DFT results

According to r2SCAN, Co1 Ge1 Zr1 [Pnma] has an excess volume of the spin-polarised over the non-spin-polarised state of 1.73 % and a magnetic deformation parameter (ΣM) of 0.98 %.